Calculated properties

* BaSrAl₄ (space group F4̄3m), substitutional lanthanum on the strontium site (La_{Sr}), 1-in-4 replacement: WC average DOS within approximately ±0.4 eV of the Fermi level 0.516 states/eV per atom
* Sc2Cu2Bi (space group P4/mbm), neutral Sc vacancy, 30-atom cell: vdW-DF-cx average DOS within approximately ±0.4 eV of the Fermi level 0.651 states/eV per atom
* La₅Ru₂Au (space group Fmmm), neutral gold vacancy (V_{Au}), simulation box of 32 atoms: WC average DOS within approximately ±0.4 eV of the Fermi level 0.940 states/eV per atom
* HfV₃O₈ (space group Cm): r2SCAN+D3(BJ) average DOS within approximately ±0.4 eV of the Fermi level 0.231 states/eV per atom, near-EF spin polarization 99.89 %, highest spin moment of any atom 1.105 Bohr magnetons
* Rh3Co7 (space group P-6m2): r2SCAN-L average DOS within approximately ±0.4 eV of the Fermi level 1.011 states/eV per atom, near-EF spin polarization -38.19 %, highest spin moment of any atom 1.840 Bohr magnetons
* Nb₂MoN₃ (space group P6̄m2), neutral molybdenum-on-niobium antisite defect (Mo_{Nb}) (site 2 of 3), simulation box of 48 atoms: HISS average DOS within approximately ±0.4 eV of the Fermi level 0.362 states/eV per atom
* Rh₆NiAl₅ (space group Cmmm), substitutional germanium on the aluminum site (Ge_{Al}) (site 1 of 3), 1-in-15 replacement: DFT-PBEsol average DOS within approximately ±0.4 eV of the Fermi level 0.557 states/eV per atom, near-EF spin polarization -21.04 %, net magnetic moment of the simulation cell (spin only) 1.901 Bohr magnetons, highest spin moment of any atom 0.414 Bohr magnetons
* Ca₂IrB (space group R3m), substitutional gallium on the boron site (Ga_{B}), 1-in-13 replacement: DFT-PBEsol average DOS within approximately ±0.4 eV of the Fermi level 0.573 states/eV per atom
* In₃Sn₅ (space group Pmmm): HSE12 average DOS within approximately ±0.4 eV of the Fermi level 0.435 states/eV per atom
* HfZrSeTe3 (space group Cm), As substituting for Te (site 2 of 3), 1 in 18: HSEsol average DOS within approximately ±0.4 eV of the Fermi level 0.135 states/eV per atom
* Zr₁₄ReTe₁₂ (space group I4/m): DFT (LDA) average DOS within approximately ±0.4 eV of the Fermi level 0.642 states/eV per atom
* Ru₃CuAl₆ (space group Amm2), neutral aluminum vacancy (V_{Al}) (site 3 of 6), simulation box of 30 atoms: AM05 average DOS within approximately ±0.4 eV of the Fermi level 0.388 states/eV per atom